Computed values

According to r2SCAN meta-GGA, TiNiCu (space group I4mm) has a volume of 12.6 Å³/atom.

At the r2SCAN shifted to the HSE06 gap level, AmCm3(PO4)4 (space group Cm) shows a refractive index at 589 nm (at 41° from c) of 1.73, a refractive index at 589 nm (along b) of 1.73 and a refractive index at 589 nm (at 48° from a) of 1.80.

According to r2SCAN+rVV10, CoCrTe<sub>4</sub> (space group P2/m) has an electrons per atom (filled shells, Co 3d) of 8.0, a band centre from the Fermi level (filled shells, Co 3d) of -1.60 eV, an electrons per atom (filled shells, Cr 3d) of 5.0, a band centre from the Fermi level (filled shells, Cr 3d) of -1.94 eV, an electrons per atom (filled shells, Te 5s) of 1.9 and a band centre from the Fermi level (filled shells, Te 5s) of -11.24 eV.

According to r2SCAN+rVV10, NiPtTe<sub>3</sub> (space group R-3m) has a plasma frequency of 3.37 eV, a rms Fermi velocity of 5.16 ×10⁵ m/s, a resistivity times mean free path of 23.4 ×10⁻¹⁶ Ω m², a lowest plasma frequency of 2.09 eV, a highest plasma frequency of 3.85 eV and a resistivity times mean free path along best axis of 18.3 ×10⁻¹⁶ Ω m².

At the r2SCAN meta-GGA level, Sr<sub>2</sub>Ni<sub>2</sub>Cu (space group Immm) shows a computed band gap of 0.00 eV.

According to r2SCAN meta-GGA, Ti2AuGa3 (space group Imm2) has a formation energy of -0.43 eV/atom.

According to r2SCAN meta-GGA, La<sub>2</sub>In<sub>2</sub>Si (space group Cmcm) has a states at the Fermi level per eV per atom of its element (La 5d) of 0.67, a states at the Fermi level per eV per atom of its element (La 4f) of 0.061, a states at the Fermi level per eV per atom of its element (In 5s) of 0.018, a states at the Fermi level per eV per atom of its element (In 5p) of 0.21 and a states at the Fermi level per eV per atom of its element (Si 3p) of 0.11.

At the r2SCAN+rVV10 level, SrLa<sub>4</sub>Te<sub>5</sub> (space group I4/mmm) shows a mean Bader basin volume (Sr) of 19.7 Å³, a mean Bader basin volume (La) of 25.0 Å³ and a mean Bader basin volume (Te) of 44.4 Å³.

At the r2SCAN meta-GGA level, Hf<sub>3</sub>Al (space group P6<sub>3</sub>/mmc) shows a shear modulus of 61.1 GPa, a Young's modulus of 155 GPa, a Poisson ratio of 0.27, a density of 11.5 g/cm³, a hydrostatic bulk modulus of 113 GPa and a universal anisotropy index of 0.29.

At the r2SCAN meta-GGA level, Zr2V3Fe (space group R-3m) shows an interband ε2 (3 eV) of 17 and an interband ε2 (5 eV) of 9.6.

At the r2SCAN meta-GGA level, KScGe<sub>2</sub>O<sub>6</sub> (space group C2/c) shows an electron effective mass of 0.57 m_e.

According to r2SCAN meta-GGA, Ba<sub>4</sub>Hf<sub>3</sub>TiO<sub>12</sub> (space group Amm2) has an elastic constant (C44) of 103 GPa, an elastic constant (C55) of 101 GPa and an elastic constant (C66) of 102 GPa.

At the r2SCAN+rVV10 level, CaYTeSe (space group R3m) shows a resistivity times mean free path along worst axis of 30.9 ×10⁻¹⁶ Ω m².

According to r2SCAN meta-GGA, BaAg3Ga (space group Fmm2) has a states at the Fermi level of 0.45 per eV per atom.

At the r2SCAN meta-GGA level, InVSe<sub>3</sub> (space group P2<sub>1</sub>/m) shows a bulk modulus of 22 GPa.

At the r2SCAN+rVV10 level, C7H8O3 (space group P-1) shows a mean Bader basin volume (C) of 8.9 Å³, a mean Bader basin volume (H) of 5.7 Å³ and a mean Bader basin volume (O) of 15.6 Å³.

According to r2SCAN shifted to the HSE06 gap+SOC, CsHIF7 (space group P-1) has an onset of direct absorption at 1 per μm of 6.09 eV, a computed onset above band gap of 0.01 eV, an onset of direct absorption at 10 per μm of 6.09 eV, a direct absorption at 589 nm of 0.00 per μm and an efficiency of an ideal solar cell 0.5 μm thick by direct absorption of 0.0 %.

At the r2SCAN+rVV10 level, Rb<sub>3</sub>Bi<sub>2</sub>SbTe<sub>6</sub> (space group C2/m) shows an electrons per atom (filled shells, Rb 4p) of 6.0, a band centre from the valence band top (filled shells, Rb 4p) of -11.20 eV, an electrons per atom (filled shells, Bi 6s) of 2.0, a band centre from the valence band top (filled shells, Bi 6s) of -10.31 eV, an electrons per atom (filled shells, Bi 6p) of 2.5 and an electrons per atom (filled shells, Sb 5s) of 2.0.

At the r2SCAN+rVV10 level, BiSb<sub>2</sub>Te<sub>4</sub> (space group R-3m) shows a volume of 32.8 Å³/atom.

At the r2SCAN+U level, FrNp<sub>3</sub>O<sub>9</sub> (space group P-1) shows an electrons per atom (filled shells, Np 6d) of 1.6, a band centre from the valence band top (filled shells, Np 6d) of -3.93 eV, an electrons per atom (filled shells, Np 5f) of 3.6, a band centre from the valence band top (filled shells, Np 5f) of -2.07 eV, an electrons per atom (filled shells, O 2p) of 4.5 and a band centre from the valence band top (filled shells, O 2p) of -2.93 eV.

At the r2SCAN+SOC level, Sr(H<sub>2</sub>PO<sub>2</sub>)<sub>2</sub> (space group C2/c) shows a valence spin splitting of 0.00 meV, a valence spin splitting coefficient α of 0.00 eV Å, a conduction spin splitting of 0.00 meV and a conduction spin splitting coefficient α of 0.00 eV Å.

According to r2SCAN meta-GGA, YScIr<sub>2</sub> (space group Fm-3m) has a formation energy of -0.93 eV/atom.

At the r2SCAN meta-GGA level, TaV<sub>5</sub>Cr<sub>6</sub> (space group Cmmm) shows a mean Bader basin volume (Ta) of 16.8 Å³, a mean Bader basin volume (V) of 11.6 Å³ and a mean Bader basin volume (Cr) of 14.0 Å³.

At the r2SCAN+U shifted to the HSE06 gap level, Li<sub>2</sub>CoGeO<sub>4</sub> (space group Pc) shows a refractive index at long wavelengths of 1.75, an electronic permittivity of 3.07, a refractive index at 589 nm of 1.78, a birefringence at long wavelengths of 0.015, a birefringence at 589 nm of 0.017 and a Abbe number of 39.